First-principles data

When LiGe3SbTe5 [No. 160] is calculated with r2SCAN meta-GGA, the modulus of elasticity in shear is 14 GPa and the modulus of elasticity in tension is 38 GPa. We ran r2SCAN+rVV10 on NaCa8Mn15Sb16 [No. 8] and found that its modulus of elasticity in shear is 24 GPa and its modulus of elasticity in tension is 61 GPa. We ran r2SCAN meta-GGA on Ta4GaC3 [P63/mmc] and found that its modulus of elasticity in shear is 158 GPa and its modulus of elasticity in tension is 392 GPa. When Sc5Sn3 [No. 193] is calculated with r2SCAN+rVV10, the modulus of elasticity in shear is 58 GPa and the modulus of elasticity in tension is 139 GPa. When Sc4As2O [No. 139] is calculated with r2SCAN+rVV10, the modulus of elasticity in shear is 59 GPa and the modulus of elasticity in tension is 151 GPa. When Hg8Cd3WTe8S4 [No. 8] is calculated with r2SCAN+rVV10, the modulus of elasticity in shear is 11 GPa and the modulus of elasticity in tension is 29 GPa. We ran r2SCAN+rVV10 on Rb2AgTaS4 [Fddd] and found that its modulus of elasticity in shear is 10 GPa and its modulus of elasticity in tension is 25 GPa. When NaCa2Ge3O8(OH) [No. 2] is calculated with r2SCAN meta-GGA, the modulus of elasticity in shear is 39 GPa and the modulus of elasticity in tension is 101 GPa. When Ta2W3Mo2 [No. 166] is calculated with r2SCAN meta-GGA, the modulus of elasticity in shear is 120 GPa and the modulus of elasticity in tension is 313 GPa. We ran r2SCAN+D4 on 1T-platinum disulphide and found that its modulus of elasticity in shear is 33 GPa and its modulus of elasticity in tension is 80 GPa. We ran r2SCAN meta-GGA on L21 Ni2TiGa and found that its modulus of elasticity in shear is 56 GPa and its modulus of elasticity in tension is 153 GPa. When BaMg2Bi2 [No. 164] is calculated with r2SCAN+rVV10, the modulus of elasticity in shear is 25 GPa and the modulus of elasticity in tension is 61 GPa.